{"compound": "Cu substituting for Al at the coincidence interface of RhAl(110) with O-terminated α-quartz SiO2(0001)", "system": "one solute atom per 1.25 nm², matched at 10:6 surface cells, rotated by 0°, SiO2 strained by 0.9% and -1.1%", "method": "r2SCAN", "remark": "this method missed its lab check; an idealized interface, with no sites tried inside the SiO2; the partner has distorted; the conductor would break within itself first; the fracture surfaces are metastable; the bare oxygen-rich face may have a lower form", "Rice-Wang strengthening energy per solute atom (positive = strengthening, negative = embrittling), solute remaining on the RhAl surface [eV]": -1.18, "segregation-induced change in W_sep per unit area (solute staying on the RhAl fracture surface) [J/m^2]": -0.15}
{"compound": "the reaction Cu(acac)2(g) + 2/3 CH3CH(CH3)OH(g) → Cu(s) + 2 CH3C(CH3)O(g) + 2 CH2CO(g) + C2H2(g) + 2/3 H2O(g)", "system": "acac: acetylacetonate", "method": "optB88-vdW//rev-vdW-DF2", "remark": "this method missed its lab check, putting depositions too far uphill", "E_elec(products) − E_elec(reactants) [eV]": 4.68, "ΔG at 200 °C with each gas at 1 bar [eV]": 0.94, "ΔG at 300 °C with each gas at 1 bar [eV]": 0.26, "ΔG at 400 °C with each gas at 1 bar [eV]": -0.43}
{"compound": "acid hydrolysis of the Si–H bond in SiF3-H by aqueous H3O⁺", "system": "with 3 extra explicit water molecules and 1 M etchant, via an associative route", "method": "LC-ωPBE-D3(BJ)/SMD//B3LYP-D4", "remark": "this method missed its lab check; probably too high, as the hydronium must stay beside the bond", "ΔG_RC relative to isolated reactants (T = 25 °C) [kJ mol⁻¹]": 38.9, "Gibbs energy of the first transition state relative to the separated reactants (2 Si-O bonds form and H transfer, 25 °C) [kJ/mol]": 90.6, "G(adduct intermediate) − G(separated reactants) at 25 °C [kJ mol⁻¹]": 64.5, "G(TS2) − G(separated reactants) for the Si–H bond-breaking and H-transfer step at 25 °C [kJ mol⁻¹]": 105.9, "Gibbs free energy of the product complex relative to the separated reactants at 25 °C [kJ mol⁻¹]": -35.7}
{"compound": "gaseous ZrF3(NH2)", "system": "name: amidotrifluorozirconium", "method": "G0W0@ωB97X-D3(BJ)//ωB97X-D3(BJ)", "remark": "not checked against measurements", "binding energy of the occupied level numbered 1 from the HOMO, degenerate sets counted once [eV]": 10.7, "binding energy of the occupied level numbered 2 from the HOMO, degenerate sets counted once [eV]": 13.8, "binding energy of the occupied level numbered 3 from the HOMO, degenerate sets counted once [eV]": 14.7, "binding energy of the occupied level numbered 4 from the HOMO, degenerate sets counted once [eV]": 15.2, "binding energy of the occupied level numbered 5 from the HOMO, degenerate sets counted once [eV]": 15.5, "binding energy of the occupied level numbered 6 from the HOMO, degenerate sets counted once [eV]": 15.9}
{"compound": "gaseous CoFCl(tmeda)⁺", "system": "quintet, cation of: chlorofluoro(tetramethylethylenediamine)cobalt", "method": "ωB97M-V//ωB97X-D3(BJ)", "triplet–quintet electronic energy gap, E(triplet) − E(quintet) [eV]": 0.42}
{"compound": "CF3 adsorbed at the bare (-111) face of monoclinic ZrO2", "system": "molecular adsorption, coverage 0.75 nm⁻²", "method": "r²SCAN+rVV10", "remark": "at best metastable, as a reacted form is lower in r2SCAN+rVV10", "shortest adsorbate–surface F–Zr distance [angstrom]": 2.71, "shortest adsorbate–surface C–O distance [angstrom]": 1.29, "largest-magnitude change in C-F bond length on adsorption (signed) [angstrom]": 0.078}
{"compound": "amorphous In-Ga oxide (In:Ga = 3:1)", "system": "Ga atom (bonded to 4 O; 3.98 Å from the defect) at an O vacancy holding one H (charge +1; as H on metal; the missing O was bonded to 4 In; nearest metals In at 2.0 Å, In at 2.2 Å, In at 2.4 Å, In at 2.6 Å and In at 3.3 Å)", "method": "LAK on r²SCAN geometries", "remark": "such values missed their lab check; a learned potential made the glass; the sign means little, as η is near 1", "⁷¹Ga QCC (C_Q) [MHz]": -11.8}
{"compound": "cubic diamond (C)", "system": "Mg interstitial defect (Mg_i), charge -2, defect conc. 1E20 cm-3, w/o free-carrier scattering", "method": "PBEsol (partly with r²SCAN force constants) + T-matrix and Boltzmann transport", "remark": "the same calculation in r2SCAN missed its lab check on dopants that give free carriers; from a small supercell, whose images affect the defect strongly", "mean phonon-defect scattering rate at 4 THz (force-constant perturbation only) [ns⁻¹]": 1.7, "mean phonon-defect scattering rate at 6 THz (force-constant perturbation only) [ns⁻¹]": 10, "mean phonon-defect scattering rate at 8 THz (force-constant perturbation only) [ns⁻¹]": 45, "mean phonon-defect scattering rate at 12 THz (force-constant perturbation only) [ns⁻¹]": 270, "mean phonon-defect scattering rate at 16 THz (force-constant perturbation only) [ns⁻¹]": 270, "mean phonon-defect scattering rate at 24 THz (force-constant perturbation only) [ns⁻¹]": 200}
{"compound": "reaction MoCp2Cl2* + BH2* → MoCp2Cl* + BH2Cl* on Mo(110)", "method": "harmonic transition-state theory on optB88-vdW//rev-vdW-DF2", "remark": "the same calculation in rev-vdW-DF2 missed its lab check on barriers; further bonds break past the saddle", "lg(k_f/s⁻¹) at 200 °C, site-normalised, unit coverages": 1.2, "lg(k_f/s⁻¹) at 300 °C, site-normalised, unit coverages": 3.1, "lg(k_f/s⁻¹) at 400 °C, site-normalised, unit coverages": 4.5}
{"compound": "the reaction AlHI2* → AlHI* + I* on Al-terminated Ni2Al3(10-11)", "method": "rev-vdW-DF2", "length of the breaking Al-I bond in the transition state [angstrom]": 3.31, "magnitude of the imaginary frequency at the transition state in the rigid-slab approximation [cm^-1]": 51, "net QTAIM charge on the adsorbate in the transition state [e]": -1.47, "ΔZPE‡ (forward) [eV]": 0.01}
{"compound": "V_N near the SiO2/GaN interface on the polar faces of GaN", "system": "depth 3.2 Å in GaN, interface 2 = N-polar (000-1) GaN meeting SiO2, 4 Ga nearest neighbours", "method": "HSE06", "remark": "one site in one model", "net spin magnetic moment in charge state 0 [μB]": 1, "d(Ga–Ga), shortest across the vacancy in the 0 charge state [angstrom]": 2.97, "largest Hirshfeld-projected spin on any one atom, an Ga atom, charge state 0 [μB]": 0.27}
{"compound": "AlAs", "system": "Mn interstitial defect (Mn_i), μ_i = μ_i(pure element) for every species", "method": "r²SCAN with HSE06 band edges", "remark": "a lower state may be missing; not checked against measurements", "defect formation energy at mid-gap [eV]": 1.46, "lowest-formation-energy charge state at midgap [e]": 2}
{"compound": "4H-SiC", "space_group": "P63mc", "system": "S on C's site next to a vacancy of Si, 4H polytype, charge 0, spin 1, on the hexagonal site of C and the hexagonal site of Si, about Cs symmetry", "method": "PBEsol on HSE06 geometries", "net unpaired spin on all carbon atoms combined [electrons]": 1.82, "net unpaired spin on all sulfur atoms combined [electrons]": 0.03, "net unpaired spin on all silicon atoms combined [electrons]": 0.15}
{"compound": "O_i in a-Ga-Zn-O (Ga:Zn = 5:1)", "system": "where the defect of charge 0 is a peroxide species, each O coordinated to Ga and Zn, the first at 1.98 and 2.02 Å, the second at 1.89 and 2.06 Å, respectively", "method": "DD-PBE0", "remark": "a learned potential made the glass; not checked against measurements, and a related check on crystals missed; one site in one model; includes a lasting rearrangement of the glass", "transition level ε(0/-2) measured down from the CBM [eV]": 2.11, "transition level ε(0/-2) measured from the VBM [eV]": 2.60}
{"compound": "amorphous In-Ga-Zn-O (In:Ga:Zn = 2:1:3)", "system": "Zn atom (bonded to 4 O; 3.21 Å from the defect) at two interstitial H from a split H2 (charge 0; as one H on metal and a hydroxyl; the metals nearest to either H are Zn at 1.7 Å, Zn at 1.8 Å, Zn at 2.2 Å, In at 2.6 Å and In at 2.8 Å)", "method": "r2SCAN", "remark": "such values missed their lab check; a learned potential made the glass", "C_Q (e²qQ/h) of ⁶⁷Zn [MHz]": 18.9, "EFG asymmetry parameter η": 0.80}
{"compound": "R3m γ-InSe with 3.12% P_Se (P concentration 5.3×10²⁰ cm⁻³)", "system": "3D bulk layered phase, charge-neutral ordered dopants, site bonded to 3 In, lower half of its layer along z, undoped r2SCAN+rVV10 cell, 3m dopant site, no spin-orbit", "method": "HSE06 on r²SCAN+rVV10 geometries", "remark": "not checked against measurements; another form is close in energy, and other methods may prefer it", "ratio of free-hole concentration to dopant concentration": 1}
{"compound": "amorphous In-Ga-Zn-O (In:Ga:Zn = 1:2:1)", "system": "Ga atom (bonded to 4 O; 3.92 Å from the defect) at interstitial H (charge +1; as a hydroxyl; nearest metals Ga at 2.3 Å, Ga at 2.4 Å, In at 2.8 Å, Ga at 2.9 Å and In at 3.0 Å)", "method": "HSE06 on r²SCAN geometries", "remark": "such values missed their lab check; a learned potential made the glass; includes a lasting rearrangement of the glass", "⁷¹Ga QCC (C_Q) [MHz]": -13.2}
{"compound": "GaN", "system": "Mn–H complex (Mn_Ga–H_i), charge-state-specific ground-state geometry", "method": "DD-r²SCAN", "remark": "not checked against measurements", "relaxation volume (charge state +1, electron reservoir at the VBM) [Å^3]": 7.4, "V_rel (q = +1, E_F = CBM) [Å^3]": 13.4, "∂E^f/∂ε_biax, (001) plane, tensile ε > 0, q = +1, E_F = VBM [meV/%]": -134, "strain derivative of the defect formation energy for uniaxial stress along [100] (tensile strain positive), charge state +1, E_F at the VBM, minimum over defect orientations [meV/%]": -94, "max ∂E_form/∂ε for [100] uniaxial stress, tension positive, maximum taken over orientations, charge state q = +1, ε_F = VBM [meV/%]": -21}
{"compound": "ZrCl4* + AlH3* → AlH3Cl* + ZrCl3* on the Al-terminated (110) surface of D0₂₃ ZrAl3", "method": "optB88-vdW//rev-vdW-DF2", "remark": "the same calculation in rev-vdW-DF2 missed its lab check", "activation energy relative to the separately adsorbed reactants [eV]": 1.24}
{"compound": "cubic Y2O3", "space_group": "#206", "system": "O interstitial (O_i), total spin moment of 0 μB in the 0 charge state and 1 μB in the -1 charge state, with a metastable structure in the 0 charge state", "method": "HISS", "remark": "a lower electronic state was found; one charge is never the lowest (negative U); one vibration describes it poorly; such values missed their lab check", "Huang–Rhys factor S for relaxation in charge state 0 from the geometry of charge state -1": 71, "effective phonon energy ħΩ in charge state 0, along the 0/-1 configuration coordinate [meV]": 50, "effective phonon energy ħΩ in charge state -1, along the 0/-1 configuration coordinate [meV]": 32}
{"compound": "reaction Ti(N(CH3)2)3(Cp)* → Ti(N(CH3)2)2(Cp)* + N(CH3)2* on Si-terminated C54-TiSi2(111) precovered with 13.2 H per nm²", "system": "slab cell with a surface area of 1.82 nm²", "method": "RPBE//rev-vdW-DF2", "remark": "the surface itself rearranges; counts from the reactant's rearranged layer; the top may be too high, as its layer is in a higher form than the reactant's; the search may have missed a lower arrangement of the layer; may include a further rebuilding of the surface; it binds differently on the clean surface", "ΔE_TS relative to the clean surface (gas-phase reference for both) [eV]": 0.80}
{"compound": "β-Si3N4(0001) slab terminated by 6.0 NH2 and 6.0 NH per square nanometer of surface", "system": "C atom (in C4H13N2Si; bonded to 2 H, N and C; one of 2 alike) of the adsorbed product of the step N-SiH2(NEt2)* + NH2 → N-SiH(NH2)(NEt2)* + H (earlier: SiH2(NEt2)2 binds at N-H and loses NEt2 as HNEt2), at a coverage of 0.67/nm²", "method": "HSE06 ΔSCF on r²SCAN+rVV10 geometries", "remark": "its lab check passed, but had no case like this; the product may have lower forms", "E_B(C 1s) (adsorbate-free surface E_vac = 0, calibrated to one experimental line) [eV]": 289.97}
{"compound": "rutile TiO2", "system": "Re-on-Ti substitution (ReTi), total spin moment of 1 μB in the +2 charge state and 2 μB in the +1 charge state, with a metastable structure in the +1 charge state", "method": "HISS", "remark": "depends on the cell's size; the host also self-traps holes; such values missed their lab check", "vertical emission energy for radiative capture of a hole by the defect in charge state +1 [eV]": 1.48, "vertical excitation energy from the VBM to the defect level, initial charge state +2 [eV]": 3.45}
{"compound": "Si dangling bond (backed by three C) with added Cl near the interface of nitrided SiO2 on the polar faces of 4H-SiC", "system": "0.7 Å into 4H-SiC from interface 1, Si face (0001) of 4H-SiC against nitrided SiO2", "method": "HSE06", "remark": "one site in one model; the site was built around H, so may be tight; a lower structure may be missing; not checked against measurements", "passivation energy (negative if exothermic) relative to molecular Cl2, for E_F at the 4H-SiC mid-gap [eV]": -2.84, "reaction energy for defect + HCl → passivated defect + 1/2 H2 (negative if exothermic), Fermi level at midgap of 4H-SiC [eV]": -1.86}
{"compound": "SH- and H-passivated Ge(100)-2×1 (one of each per dimer, SH lining one side of the row and H the other)", "system": "Hf atom (in Cl3Hf; bonded to 3 Cl, and to 2 S of the surface) of the adsorbed product of the step S-H* + HfCl4 → S-HfCl3* + HCl, at a coverage of 0.78/nm²", "method": "r²SCAN ΔSCF on r²SCAN+rVV10 geometries", "remark": "not checked against measurements; the product may have lower forms; less sure, as electrons probably drifted into a level that the hole pulls down; less sure for a transition metal in a compound", "Hf 4f7/2 binding energy shift relative to Hf bonded to 4 Cl in gas-phase HfCl4 [eV]": -2.52, "final-state term of ΔBE(Hf 4f7/2) vs. gas-phase HfCl4 (reference Hf bonded to 4 Cl) [eV]": -2.00}
{"compound": "amorphous oxide of In and Zn in the atomic ratio 1:1", "system": "In atom (bonded to 4 O; to 5 O without the defect; 3.81 Å from the defect) at an O vacancy (charge +2; the missing O was bonded to 3 In and 1 Zn; nearest metals In at 2.0 Å, Zn at 2.2 Å, In at 2.4 Å, In at 2.5 Å and In at 3.5 Å)", "method": "HSE06 on r²SCAN geometries", "remark": "such values missed their lab check, which had only other elements; a learned potential made the glass", "¹¹⁵In NQCC (C_Q) [MHz]": -350}
{"compound": "OH-terminated α-cristobalite SiO2(101) with 4.9 OH nm⁻² as single silanols", "system": "reaction O-SnMe3* + H2O → O-SnMe2(OH)* + CH4 (co-reactant's ligand exchange; following O-H* + SnMe4 → O-SnMe3* + CH4; the grafted Sn is bonded to one O of the surface), A_cell = 1.63 nm²", "method": "r²SCAN+rVV10", "zero-point vibrational energy (ZPVE) correction to the barrier from the adsorbed state [eV]": -0.16, "zero-point energy correction to the transition-state energy relative to the separated reactants [eV]": -0.03, "ΔZPE of adsorption prior to reaction [eV]": 0.13, "vibrational zero-point energy of the separated products relative to the separated reactants [eV]": 0.04}
{"compound": "V_O near the amorphous-Al2O3/SnO(001) interface", "system": "2.7 Å into the amorphous Al2O3 from interface 1, total charge 0, reaction: the O vacancy + H2 → 2 H on its cations", "method": "r²SCAN+rVV10", "remark": "one path at one site in one model; not checked against measurements", "initial-state energy on the reaction path, measured from the bare neutral site and isolated H2 [eV]": -0.09, "transition-state energy relative to the isolated neutral site and gas-phase H2 [eV]": 0.41}
{"compound": "β-Ga2O3", "system": "Be–vacancy complex (BeGa–VO), Ga site: 4-fold O coordination, mean distance 1.84 Å, O site: 3-fold Ga coordination, mean distance 1.91 Å, net moment 1 μB (q = 0) and 0 μB (q = -1), metastable geometry for q = -1", "method": "r2SCAN", "remark": "one charge is never the lowest (negative U); from an extrapolated curve; such barriers missed their lab check, and real ones can be far lower", "classical e⁻ capture barrier (CCD curve crossing, q_initial = 0) [eV]": 0.33, "nonradiative electron capture barrier in the Marcus approximation, charge state 0 before capture [eV]": 0.34}
{"compound": "Al(C2H5)F2 on Al-terminated NiAl(100)", "method": "r²SCAN+rVV10//rev-vdW-DF2", "remark": "the same calculation in rev-vdW-DF2 missed its lab check", "E_ads (negative if bound) [eV]": -2.94, "ΔE_f [Al(s), CH4(g), HF(g), H2(g) reference] [eV]": -4.06}
{"compound": "C on O's site with added H near the interface of amorphous SiO2 on amorphous InGaZnO4 (model 2)", "system": "3.4 Å into the amorphous InGaZnO4 from interface 2", "method": "r2SCAN", "remark": "one site in one model; includes a wider rearrangement of the stack; an unsure charge correction; its depth differs with its charge; the passivant doesn't stay bonded at the defect; not checked against measurements", "binding energy E_b referenced to an isolated H atom, positive for a bound state, for the Fermi level at the valence band maximum of amorphous InGaZnO4 [eV]": 4.37, "binding energy E_b referenced to an isolated H atom, positive for a bound state, for the Fermi level at the middle of the amorphous InGaZnO4 band gap [eV]": 3.62}
{"compound": "polar o-Hf0.25Zr0.75O2 with 6.25% of the cations replaced by Sc and 1.56% of the O sites left vacant as compensation", "system": "fully relaxed Zr23Hf7Sc2O63 supercell, one special quasi-random structure", "method": "r²SCAN+rVV10", "average bond distance of Sc to its bonded neighbors [angstrom]": 2.137, "average bond distance of Hf to its bonded neighbors [angstrom]": 2.124}